We ran scalar-relativistic r2SCAN on a pair of neutral P and Ca atoms in vacuum (lowest state found, φ defined by V(r) = (Z_1Z_2e²/4πε_0r)φ(r)) (remark: not checked against measurements) and found that its interatomic screening function at 1.6 Å separation is 0.00222, its interatomic screening function at 1.8 Å separation is 0.000726, its interatomic screening function at 2 Å separation is -0.000165 and its interatomic screening function at 2.2 Å separation is -0.000614. When the reaction C2H5* + O* → CH3CH* + OH* on Ni(111) is calculated with rev-vdW-DF2, the carbon-hydrogen distance in the activated complex (bond being broken) is 1.44 angstrom, the length of the forming H-O bond in the transition state is 1.30 angstrom, the imaginary frequency of the transition state (magnitude, rigid slab) is 1590 cm⁻¹, the net charge on the adsorbate at the saddle point (Bader partitioning) is -0.98 e and the ZPVE correction to the forward barrier height is -0.15 eV. When an O atom (bonded to 3 Ga; 3.05 Å from the defect) (the lower in coupling of 2 such) at an O vacancy (charge 0; the missing O was bonded to 3 Ga; nearest metals Ga at 1.5 Å, Ga at 1.6 Å, Ga at 2.3 Å, In at 3.1 Å and Ga at 3.4 Å) in a-In-Ga-O (cation ratio In:Ga = 1:5) is calculated with HSE06 on r2SCAN geometries (remark: such values missed their lab check; a learned potential made the glass), the electric quadrupole coupling constant C_Q of the O-17 nucleus is 4.97 MHz. When interstitial H near the interface of HfO2/SiO2 on Si0.75Ge0.25(001) strained to Si (0.4 Å into the Si0.75Ge0.25 from interface 4, the lower (001) face of Si0.75Ge0.25 against SiO2, bonded to 2 Si at charge +1, bonded to 1 Si at charge -1) is calculated with HSE (remark: one site in one model; a metastable level; this method missed its lab check), the (0/-1) charge transition level above the VBM of Si0.75Ge0.25 is 0.15 eV, the EC − Et (0/-1, Si0.75Ge0.25) is 0.76 eV, the thermodynamic transition level ε(0/-1) relative to the valence band maximum of amorphous HfO2 is 3.66 eV, the energy from the 0/-1 transition level up to the amorphous HfO2 CBM is 1.90 eV, the thermodynamic transition level ε(0/-1) relative to the valence band maximum of amorphous SiO2 is 4.23 eV and the energy from the 0/-1 transition level up to the amorphous SiO2 CBM is 3.25 eV.